With r2SCAN+rVV10, we obtain for Cs1 Cu2 Te6 Y3 in C2/m, monoclinic a formation energy per atom of -1.27 eV atom⁻¹.

With r2SCAN+rVV10, we obtain for half-Heusler TiPdSn a formation energy per atom of -0.64 eV atom⁻¹.

Calculations on Pd1 Se2 in C2/c, monoclinic with DFT (r2SCAN) yield a formation energy per atom of -0.32 eV atom⁻¹.

With DFT (r2SCAN), we obtain for Au4 Ca1 Cd2 in I4/mmm, tetragonal a formation energy per atom of -0.49 eV atom⁻¹.

Calculations on Ba2Mg17 in R-3m with DFT (r2SCAN) yield a formation energy per atom of -0.07 eV atom⁻¹.

Calculations on Hf2 Mo1 Tl1 in P4/mmm, tetragonal with DFT (r2SCAN) yield a formation energy per atom of -0.13 eV atom⁻¹.

Calculations on BaSnSi3O9 in P-6c2 with hybrid DFT (HSE06) yield a formation energy per atom of -2.76 eV atom⁻¹.

With DFT (r2SCAN), we obtain for Ga4 O8 Si1 in C2/m, monoclinic a formation energy per atom of -2.24 eV atom⁻¹.